When neutral Nb on the Pd site in PdNbGe (P-62m) (27-atom host supercell) is calculated with r2SCAN+SOC, the density of states within about 0.4 eV of the Fermi energy is 0.601 states/eV per atom.
We ran r2SCAN on Hf incorporated on the Ba sublattice (site 1 of 3) in hexagonal perovskite Ta4Ba5O15 (1 in every 5 substituted) (remark: doubtful: the result may have an error that comes from the set-up or the analysis) and found that its average bond length at the dopant site (12 nearest neighbors) is 2.745 Å.
When a neutral In vacancy in InAl3P3As (C2) (48-atom cell, from the pure elements) is calculated with LDA (remark: doubtful: it includes the strain energy of another functional's geometry), the defect formation enthalpy ΔHf is 3.4 eV.
When tungsten(VI) oxide (R-3c) is calculated with PBEsol, the optical transition energy (median) is 3.412 eV.
When Ba3AsPO2Se6 (P3m1) is calculated with revTPSS, the calculated E_gap is 0.8 eV.
We ran HSE06 on a (1 0 0)-oriented surface of AlTaY (P4/nmm) (film 6.1 angstroms in thickness) (remark: doubtful: it includes the strain energy of another functional's geometry) and found that its surface energy σ is 1.8 J/m^2.
When ZnSn3O4 (Amm2) is calculated with SevenNet-0+D3(BJ) (machine-learned potential) (remark: doubtful: it relaxed to a cell whose proportions differ from the given one's by over 8%), the formation enthalpy is -1.3 eV per atom.
When Ta incorporated on the Gd sublattice (site 1 of 3) in monoclinic gadolinia (C2/m) (1 in every 12 substituted) is calculated with r2SCAN (remark: doubtful), the total magnetic moment per cell is 75 Bohr magnetons and the maximum site-projected spin moment is 6.733 Bohr magnetons.
We ran HSE03 on the (110) surface of MgNb2Ir3 (P4/mmm) (4.1 Å film) (remark: doubtful) and found that its density of states within about 0.2 eV of the Fermi energy is 0.586 states/eV per atom.
When Cd substituting for Sb (5-fold site) in Ca2Rh4InSb3 (C222) (1 in 9) is calculated with optB88-vdW, the density of states within about 0.4 eV of the Fermi energy is 0.586 states/eV per atom.
We ran HISS on a neutral Cd vacancy (site 1 of 2) in Cd2Zn3S5 (Cm) (30-atom cell) and found that its calculated maximum gap around the Fermi energy is 2.378 eV, its calculated energy separation between the highest filled and lowest empty states is 0.307 eV, its total magnetic moment per cell is 2 Bohr magnetons and its maximum site-projected spin moment is 0.514 Bohr magnetons.
We ran SCAN+rVV10 on a neutral Se vacancy (6-fold site) in a sheet of In3Se4 (28-atom cell) and found that its density of states within about 0.4 eV of the Fermi energy is 0.140 states/eV per atom.